formula; symmetry; case; theory; result
In3 P2 Sb1; Imm2, #44; strained +2.25% in shear between [010] and [100]; BLYP; "total energy per atom referenced to zero strain 0.857 meV per atom; shear stress 0.383 GPa"
ordered SnS0.75Se1.25; Cm, #8; +2% equibiaxial strain in (100), other strain components zero; DFT-LDA; "total energy per atom referenced to zero strain 8.707 meV per atom; mean in-plane stress σ∥ (positive = tensile) 2.828 GPa"
Cl4 Cr1 Cs2; I4/mmm, #139; under biaxial strain of -1% in the (001) plane; SevenNet-l3i5 (machine-learned potential); "total energy per atom referenced to zero strain 0.668 meV per atom; mean in-plane stress σ∥ (positive = tensile) -0.330 GPa"
BiPd; Cmc21; -1.6% biaxial strain in the (100) plane; SevenNet-l3i5 (machine-learned potential); "total energy per atom referenced to zero strain 1.799 meV per atom; mean in-plane stress σ∥ (positive = tensile) -0.802 GPa"
Mg2GeO4; Fd-3m; -1% biaxial strain in the (110) plane; GGA-PBEsol; "total energy per atom referenced to zero strain 2.316 meV per atom; mean in-plane stress σ∥ (positive = tensile) -3.590 GPa"
stannite Cu2HgGeS4; I-42m; +2.25% uniaxial strain along [110], other dimensions held; GGA-PBEsol; "total energy per atom referenced to zero strain 3.620 meV per atom; σ (uniaxial, tension positive) 2.812 GPa"
C; R-3m, #166; -1% axial strain in the [11-20] direction; GFN1-xTB (tight binding); "total energy per atom referenced to zero strain 2.907 meV per atom; σ (uniaxial, tension positive) -10.90 GPa"
CuAu-ordered GaAs0.5Sb0.5; -; under biaxial strain of -1.2% in the (001) plane; MACE-MPA-0 (machine-learned potential); "total energy per atom referenced to zero strain 1.647 meV per atom; mean in-plane stress σ∥ (positive = tensile) -0.825 GPa"